Computed values

[DFT-PBEsol] CuAgMg [P4/nmm]: cell volume per atom = 15.5 Å³ per atom